DFT results

According to r2SCAN+rVV10, the reaction O-H* + HfI4 → O-HfI3* + HI on a-Al₂O₃ slab with 7.2 surface OH per nm² (1.11 nm² supercell) (remark: one patch of a glass that a learned potential made; other bonds change too; the slab has a lower form) has a H–I separation at the saddle point for the bond that forms of 1.73 Å, a Hf–O separation at the saddle point for the bond that forms of 1.92 Å, an O–H separation at the saddle point for the bond that breaks of 1.54 Å, a Hf–I separation at the saddle point for the bond that breaks of 4.11 Å, a lower bound on the imaginary frequency of the transition state of 133 cm^-1 and a zero-point energy difference between the transition state and the separated reactants of -0.08 eV. At the r2SCAN+rVV10 level, the reaction O-H* + EtI → O-C2H5* + HI (EtI = iodoethane) on SiOCH model surface of methylated a-SiO₂ (2.8 Si-CH₃/nm², 1.4 OH/nm²) (1.45 nm² supercell) (remark: one patch of a glass that a learned potential made; the slab may have a lower form) shows a H–I separation at the saddle point for the bond that forms of 2.28 Å, a C–O separation at the saddle point for the bond that forms of 2.32 Å, an O–H separation at the saddle point for the bond that breaks of 1.00 Å, a C–I separation at the saddle point for the bond that breaks of 3.28 Å, a lower bound on the imaginary frequency of the transition state of 316 cm^-1 and a zero-point energy difference between the transition state and the separated reactants of -0.07 eV.